First-principles data

| formula | space group | method | result |
|---|---|---|---|
| Co4As11Te | Cm | DFT (r2SCAN) | ρ 6.89 g/cm³; signed distance to the hull of all other phases (positive above) 52 meV atom⁻¹; E$_{coh}$ 3.52 eV atom⁻¹; DOS at the Fermi level 0.29 per eV per atom |
| Ba2PdMoTe4 | P-1 | DFT (r2SCAN) | ρ 5.97 g/cm³; signed distance to the hull of all other phases (positive above) 90 meV atom⁻¹; E$_{coh}$ 4.00 eV atom⁻¹; DOS at the Fermi level 0.14 per eV per atom |
| LaTa$_{2}$NbN$_{6}$ | I4/mmm | DFT (r2SCAN) | ρ 9.00 g/cm³; signed distance to the hull of all other phases (positive above) 157 meV atom⁻¹; E$_{coh}$ 6.69 eV atom⁻¹; DOS at the Fermi level 0.08 per eV per atom |
| La2CuTcO6 | P21/c | r²SCAN+U | ρ 7.00 g/cm³; signed distance to the hull of all other phases (positive above) 27 meV atom⁻¹ |